Calculated properties

| Crystal | Symmetry | Case | Method | Size of cubic forces relative to harmonic forces in per cent for classical thermal motion | 4ph percentage of the scattering rate of heat-carrying modes | Percentage of lattice thermal conductivity from wave-like tunnelling |
|---|---|---|---|---|---|---|
| CuAs2O6 | C2/m | at 600 K | r2SCAN meta-GGA | 16 | 14 | 7 |
| CaIn2S4 | Cccm | at 300 K | r2SCAN meta-GGA | 18 | 11 | 13 |
| Y3VO6 | #148 | 300 K | r2SCAN+U | 14 | 3 | 14 |
| MgHfWO6 | #102 | 600 K | r2SCAN meta-GGA | 20 | 15 | 23 |